Simulation summary

TaNi2Ru [P4/mmm], partner: Ag(111), face: (1 1 1) | r2SCAN | adhesion work on the Ag(111) surface (r2SCAN meta-GGA): 2.43 J/m²